Calculated properties

When CeGa (Pm-3m) is calculated with OFR2, the density of electronic states g(E) within roughly 0.2 eV on either side of the Fermi level is 1.203 states/eV per atom, the mean carrier speed at the Fermi energy is 1.402 10⁵ m/s, the DOS spin polarization near EF is 72.64 % and the largest local magnetic moment (spin contribution) is 0.729 Bohr magnetons.
When orthorhombic RuIrO4 (Cmmm) (+1% uniaxial strain along [010]) is calculated with rSCAN, the density of electronic states g(E) within roughly 0.2 eV on either side of the Fermi level is 0.448 states/eV per atom, the ΔE vs. the undeformed cell is 1.281 meV per atom and the applied uniaxial stress (σ > 0 for tension) is 4.357 GPa.
We ran r²SCAN+rVV10 on hexagonal Zr2Ir2SnAl (P-6m2) (on the lattice of Zr2Ir2GaAl) and found that its density of electronic states g(E) within roughly 0.2 eV on either side of the Fermi level is 0.646 states/eV per atom.
We ran DFT-LDA on V6AlSn (Pm-3) and found that its density of electronic states g(E) within roughly 0.2 eV on either side of the Fermi level is 1.670 states/eV per atom and its largest local magnetic moment (spin contribution) is 0.000 Bohr magnetons.
When Ag2CuPbSe4 (I-4) is calculated with r²SCAN, the density of electronic states g(E) within roughly 0.2 eV on either side of the Fermi level is 0.554 states/eV per atom.
When CdZr3O (Cmcm) (on the lattice of MgZr3O) is calculated with r²SCAN+rVV10, the density of electronic states g(E) within roughly 0.2 eV on either side of the Fermi level is 0.607 states/eV per atom.
When hexagonal LaNiSb (P63/mmc) is calculated with r²SCAN, the density of electronic states g(E) within roughly 0.2 eV on either side of the Fermi level is 0.423 states/eV per atom.
When cubic V2CrFe (Fm-3m) (+3% shear strain between [110] and [001]) is calculated with BEEF-vdW, the density of electronic states g(E) within roughly 0.2 eV on either side of the Fermi level is 0.520 states/eV per atom, the mean carrier speed at the Fermi energy is 2.587 10⁵ m/s, the ΔE vs. the undeformed cell is 2.657 meV per atom and the shear stress τ is 2.396 GPa.
We ran MS0 on monoclinic Cu5Ge (C2/m) (-3.6% biaxial strain in the (100) plane) and found that its density of electronic states g(E) within roughly 0.2 eV on either side of the Fermi level is 0.294 states/eV per atom.
We ran r²SCAN on hexagonal TiPdNiAl (P-6m2) (on the lattice of HfPdNiAl) and found that its density of electronic states g(E) within roughly 0.2 eV on either side of the Fermi level is 0.719 states/eV per atom.
We ran r²SCAN on cubic SrPt4Sn (F-43m) and found that its density of electronic states g(E) within roughly 0.2 eV on either side of the Fermi level is 0.553 states/eV per atom.
When monoclinic Ag2Au6GeSb (C2) is calculated with HISS, the density of electronic states g(E) within roughly 0.2 eV on either side of the Fermi level is 0.201 states/eV per atom.
We ran HSE on tetragonal ScAuIn5 (P4/mmm) and found that its density of electronic states g(E) within roughly 0.2 eV on either side of the Fermi level is 0.318 states/eV per atom.
When MgTaNi2 (P4/mmm) is calculated with GGA-PBEsol, the density of electronic states g(E) within roughly 0.2 eV on either side of the Fermi level is 0.575 states/eV per atom, the mean carrier speed at the Fermi energy is 3.843 10⁵ m/s, the Voigt–Reuss–Hill shear modulus is 53.76 GPa, the Young's modulus E in the Hill approximation is 139.6 GPa, the C11 is 181.7 GPa and the C12 is 112.1 GPa.
When tetragonal Ru2CuAl4 (I4/mmm) is calculated with r²SCAN, the density of electronic states g(E) within roughly 0.2 eV on either side of the Fermi level is 0.407 states/eV per atom.
When cubic Sc3GeN (Pm-3m) (at 12 GPa) is calculated with GGA-PBEsol, the density of electronic states g(E) within roughly 0.2 eV on either side of the Fermi level is 0.509 states/eV per atom.
We ran GGA-PBEsol on hexagonal Pd2Ge (P-62m) and found that its density of electronic states g(E) within roughly 0.2 eV on either side of the Fermi level is 0.243 states/eV per atom, its Voigt–Reuss–Hill shear modulus is 45.05 GPa, its Young's modulus E in the Hill approximation is 124.8 GPa, its C11 is 244.5 GPa, its C12 is 157.6 GPa and its C13 is 169.1 GPa.
When orthorhombic Fe5Pt4Co (Pmmm) is calculated with GGA-PBEsol, the density of electronic states g(E) within roughly 0.2 eV on either side of the Fermi level is 0.783 states/eV per atom, the DOS spin polarization near EF is -47.31 % and the largest local magnetic moment (spin contribution) is 2.852 Bohr magnetons.
When B2 NiTi (Pm-3m) is calculated with TPSS, the density of electronic states g(E) within roughly 0.2 eV on either side of the Fermi level is 1.380 states/eV per atom and the mean carrier speed at the Fermi energy is 3.431 10⁵ m/s.
When trigonal CoIr (P3m1) is calculated with DFT-LDA, the density of electronic states g(E) within roughly 0.2 eV on either side of the Fermi level is 1.091 states/eV per atom, the mean carrier speed at the Fermi energy is 3.473 10⁵ m/s, the DOS spin polarization near EF is -19.09 %, the largest local magnetic moment (spin contribution) is 1.533 Bohr magnetons, the magnetocrystalline anisotropy per atom (positive favours an easy axis over an easy plane) is -0.060 meV per atom and the MAE per unit volume (positive for easy-axis anisotropy) is -0.771 MJ/m³.
We ran v2-sregTM on tetragonal AgNi2VS4 (P-42m) (+2% biaxial strain in the (001) plane) (remark: doubtful: the average over energy may be far from the value at the Fermi level itself, and can even change the other way) and found that its density of electronic states g(E) within roughly 0.2 eV on either side of the Fermi level is 0.569 states/eV per atom.
We ran GGA-PBEsol on hexagonal Ti4AuAsO2 (P-6m2) and found that its density of electronic states g(E) within roughly 0.2 eV on either side of the Fermi level is 0.472 states/eV per atom.
We ran GGA-PBEsol on orthorhombic Y3In3Si (Imm2) (remark: doubtful: the average over energy may be far from the value at the Fermi level itself, and can even change the other way) and found that its density of electronic states g(E) within roughly 0.2 eV on either side of the Fermi level is 0.775 states/eV per atom.
When monoclinic Al3Te2Se2 (C2/m) is calculated with r²SCAN+rVV10, the density of electronic states g(E) within roughly 0.2 eV on either side of the Fermi level is 0.214 states/eV per atom.